Fr5CuO2Te (P4/mmm), biaxial ε∥ = -2%, (110) plane by PET-MAD-S 1.6 (machine-learned potential) -> volume 38.3 Å³/atom